Simulation summary

r²SCAN+D4 run on Cl2PZr2 (space group P-3m1, trigonal) finished: calculated band gap = 0.00 eV
r²SCAN+rVV10 run on Ca2F6Zn (space group P-31m, trigonal) finished: calculated band gap = 6.33 eV